Computed values

fluorinated monoclinic HfO$_2$(001) with a bridging F coverage of 7.6 per nm², in which 1.9 O per nm² have been replaced by 2 F each, 1.05 nm² cell by r²SCAN+rVV10 (remark: the starting surface has a lower form) → mean Bader charge (added F bonded to 2 Hf) -0.74 e, mean F-Hf bond length (added F bonded to 2 Hf) 2.070 Å